{"formula": "Co2Ti3Zn", "sg": "No. 123", "xc": "r²SCAN", "formation energy [eV per atom]": -0.25}
{"formula": "HfNi4Sb4TiZr", "sg": "No. 82", "xc": "N12", "hole mass (harmonic mean over directions) [m_e]": 0.733}
{"formula": "CdSe", "sg": "P42/mnm", "xc": "HSE06", "calculated smallest direct gap [eV]": 1.675, "expt.": "CdSe (P63mc): band gap 1.7 eV (bulk)"}
{"formula": "BeP4Si2Zn", "sg": "No. 82", "xc": "PET-MAD-S 1.6 (machine-learned potential)", "shear modulus (Hill average) [GPa]": 61.15, "Young's modulus (Hill average) [GPa]": 149.0, "elastic constant C11 [GPa]": 143.6, "elastic constant C12 [GPa]": 58.78, "elastic constant C13 [GPa]": 60.22, "elastic constant C33 [GPa]": 146.9}
{"formula": "LaBr2", "sg": "R3m", "case": "-1.2% biaxial strain in the (0001) plane", "xc": "r²SCAN+D3(BJ)", "remark": "without LO-TO splitting", "highest zone-center phonon frequency [cm⁻¹]": 188}
{"formula": "TaSbV2O10", "sg": "Amm2", "xc": "evGW0@r²SCAN", "calculated band gap [eV]": 3.78}
{"formula": "Cu2Sc2STe3", "sg": "C2", "xc": "HSE06", "calculated smallest direct gap [eV]": 1.088, "hole mass (harmonic mean over directions) [m_e]": 0.261}
{"formula": "Ge2PbSeTe2", "sg": "No. 156", "xc": "SCAN+rVV10", "volume [Å³ per atom]": 27.5}
{"formula": "MgMn3Se2Te2", "sg": "P3m1", "case": "at 8 GPa", "xc": "mTASK", "calculated band gap [eV]": 0.00}
{"formula": "GeSi3WZr", "sg": "No. 99", "xc": "PET-OMAD-S (machine-learned potential)", "remark": "without LO-TO splitting", "highest zone-center phonon frequency [cm⁻¹]": 344}
{"formula": "Se2Sr", "sg": "No. 139", "xc": "PBEsol+D3(BJ)", "remark": "doubtful: it includes the strain energy of another functional's geometry", "formation energy [eV per atom]": -1.33}
{"formula": "AlB3GaN5", "sg": "No. 160", "case": "+0.75% (0001) biaxial strain", "xc": "r²SCAN", "volume [Å³ per atom]": 8.0}
{"formula": "SrAlInSnO6", "sg": "R3", "case": "+2% biaxial strain in the (11-20) plane, other dimensions held", "xc": "RS-DDH", "calculated smallest direct gap [eV]": 5.608}
{"formula": "As2CdK3Rb", "sg": "No. 160", "xc": "r²SCAN+D3(BJ)-ATM", "volume [Å³ per atom]": 38.7}
{"formula": "Br2ClTl3", "sg": "No. 164", "xc": "LDA", "remark": "doubtful", "hole mass (harmonic mean over directions) [m_e]": 0.320}
{"formula": "CGe4Si2Sn", "sg": "No. 6", "xc": "r²SCAN", "highest zone-centre vibration of the computed cell [cm⁻¹]": 624.0, "energy of mixing from SnSi6C and SnGe6C in the Pm structure [meV/atom]": 28.11}